1. substitutional O on the N site at the Σ5 (310)/[001] STGB of rock-salt TiN, Γ = 1/0.57 atoms/nm²: RPBE (remark: not checked against measurements) segregation energy from a substitutional site in bulk TiN (negative if bound) (most stable site) -0.57 eV
2. AlEt3 adsorbed on bare GaN(10-10), intact molecule, surface coverage 1.01 nm^-2: rev-vdW-DF2//r2SCAN+rVV10 (remark: not checked against measurements; counts from the monomer, though the vapour can be largely dimers; at best metastable, as a reacted form is lower in r2SCAN+rVV10) adsorption energy (negative if bound) -2.44 eV
3. protonolysis reaction IrCl(CO)3 + (CH3)2NNH2 → Ir(CH3N(CH3)NH)(CO)3 + HCl in the gas phase: ωB97X-D3(BJ) reaction entropy at 298 K and 1 bar -30.2 J/(mol K), zero-point contribution to the reaction enthalpy -13.0 kJ/mol
4. rutile GeO2 (P42/mnm), Au on Ge's site, net spin 1 μB at charge 0 and 2 μB at charge -1: HSE transition level above valence band (0/-1) 2.67 eV, transition level below conduction band (0/-1) 1.10 eV